Calculated properties

compound & case & method & remark & E$_b$ (positive if bound) vs. interstitial H 6.0 Å into amorphous InGaZnO$_4$, E$_F$ at the valence band maximum of amorphous InGaZnO$_4$ [eV] & binding energy (positive if bound) relative to interstitial H 6.0 Å into the amorphous InGaZnO$_4$, Fermi level at mid-gap of amorphous InGaZnO$_4$ [eV] \\
\hline
defect complex of N_O and H near the interface of amorphous SiO$_2$ on amorphous InGaZnO$_4$ & 3.0 Å into the a-InGaZnO$_4$ from interface 1 & DFT-r2SCAN & one site in one model; includes a wider rearrangement of the stack; an unsure charge correction; the passivant doesn't stay bonded at the defect; not checked against measurements & 0.16 & 0.16 \\